## diffusion of palladium in bulk iridium
RPBE results
remark: the same calculation in r2SCAN missed its lab check
substitutional palladium energy relative to the most stable palladium state there: 0.00 eV
excess energy of the Pd_Ir–V_Ir defect complex over the most favorable Pd state there: 1.47 eV